Computed values

Within SevenNet-0 (machine-learned potential), CsCdBi (P4/nmm) (+5.4% shear strain between [100] and [001]) (remark: without LO-TO splitting) is found to have a highest zone-center phonon of 100 cm-1. Within B3LYP, CuCdHgAs2O8 (P1) is found to have a largest spin moment on one atom of 0.711 μB. Al3InZn (#8) was studied in PET-OMAD-S (machine-learned potential) (remark: doubtful), where its lowest optical phonon at the zone centre (negative if imaginary) equals 68.78 cm⁻¹. Within HSE06, Al2GeTe (#122) (+0.75% shear strain between [100] and [001]) is found to have a calculated smallest direct gap of 1.626 eV. InSc2N3 (#71) (+3% uniaxial strain along [100], other dimensions held) was studied in MS0, where its energy relative to the unstrained cell equals 12.51 meV/atom and its uniaxial stress, positive in tension equals 11.53 GPa. Ti5VNiPd (Pmm2) (+4.5% biaxial strain in the (100) plane, other dimensions held) was studied in r2SCAN (remark: doubtful: two programs disagree under PBEsol), where its energy relative to the unstrained cell equals 60.39 meV/atom. Au4Mg3Ca (#123) was studied in LDA, where its density of states within about 0.2 eV of the Fermi level equals 0.332 states/eV per atom. Within BEEF-vdW, Sr3PCl3 (Pm-3m) is found to have a volume of 32.2 Å³/atom. Within PBEsol, Cd2MgSeTe2 (Cm) (remark: doubtful) is found to have a mean electronic relative permittivity of 7.265, a mean lattice thermal conductivity at 300 K of 4.042 W/(m K), a mean lattice thermal conductivity at 300 K with a single isotope of each element of 4.101 W/(m K) and a long-wavelength refractive index (mean over directions) of 2.695. BiSrLi (#194) was studied in SOGGA11, where its transverse speed of sound in a polycrystal equals 2.093 km/s and its elastic Debye temperature equals 220.0 K. Within r2SCAN, ZrS (#189) (remark: without LO-TO splitting) is found to have a highest zone-center phonon of 376 cm-1. ZnHgMg2TeSe3 (#25) was studied in HSE06 (remark: doubtful: it includes the strain energy of another functional's geometry), where its energy of mixing from Mg2HgZnTe4 and Mg2HgZnSe4 in the Pmm2 structure equals 15.30 meV/atom. Within HSE06+D3, YHBr2 (#194) (+2.4% biaxial strain in the (0001) plane) is found to have a lowest optical phonon at the zone centre (negative if imaginary) of 12.89 cm⁻¹. V2W3CN4 (P3m1) was studied in PBEsol+DMFT, where its largest lasting moment of a d shell in the paramagnet equals 0.108 μB, its largest instantaneous moment of a d shell equals 1.695 μB and its mass enhancement of the quasiparticles equals 1.098. CaAgAuIn (F-43m) was studied in r2SCAN, where its calculated band gap equals 0.00 eV. Within PET-OMat-S (machine-learned potential), PdCa2 (#140) is found to have a bulk modulus of 36 GPa. Within BEEF-vdW, NaK3N4Cl2 (#8) (remark: doubtful: it includes the strain energy of another functional's geometry) is found to have a formation energy of -0.88 eV/atom. SnNiSb (#216) was studied in PBEsol, where its density of states within about 0.2 eV of the Fermi level equals 0.625 states/eV per atom, its mean Fermi velocity equals 6.672 10⁵ m/s, its elastic constant C11 equals 151.7 GPa, its elastic constant C12 equals 65.48 GPa and its elastic constant C44 equals -6.58 GPa. Within PET-OMAD-S (machine-learned potential), ZnAgPdHf (#216) (remark: without LO-TO splitting) is found to have a highest zone-center phonon of 157 cm-1. Within HSE12s, MgSnPbAs2 (Cm) is found to have a volume of 25.6 Å³/atom. Al2Ag2La (#139) was studied in rev-vdW-DF2, where its lowest optical phonon at the zone centre (negative if imaginary) equals 64.97 cm⁻¹. Within PBEsol, PdCa3As4 (#71) (on the lattice of Sr3PdAs4) (remark: without LO-TO splitting) is found to have a highest zone-center phonon of 224 cm-1. K2RbP (#225) was studied in PET-MAD-S 1.6 (machine-learned potential), where its lowest optical phonon at the zone centre (negative if imaginary) equals 74.91 cm⁻¹. GaMg2Si (#38) was studied in r2SCAN, where its formation energy equals -0.12 eV/atom.